DFT results

Task: estimate the r²SCAN result for the coincidence interface of Ru(0001) with bcc Ta(110) (CSL-type match of 6:5 surface cells, in-plane rotation 19.5°, Ta strain 0.2% and -1.8%) (remark: an idealized interface).
Answer: lowest formation energy of an interfacial Ru vacancy (against bulk Ru) 2.33 eV and lowest formation energy of an interfacial Ru interstitial (against bulk Ru) 2.74 eV